First-principles data

formula, space group, theory, mean hole effective mass mh* [m0]
thallium antimony disulfide, "Cm, monoclinic", "r2SCAN, averaged at 300 K", 0.30